Calculated properties

## AlBN2(010) surface (space group Pc), 5.6 Å film
hybrid DFT (HSE06) results
computed E_gap: 3.80 eV

## PtTeSeS3 (space group P-1)
hybrid DFT (HSE06) results
computed E_gap: 0.62 eV

## Ag-Cu compound AgCu9 (space group P4/mmm), (101) surface plane, 10.2 Å film
DFT (r2SCAN) results
computed E_gap: 0.00 eV

## Hf-Ti-Ta-Cr compound HfTi3Ta4Cr4 (space group P2/m)
hybrid DFT (HSE06) results
computed E_gap: 0.00 eV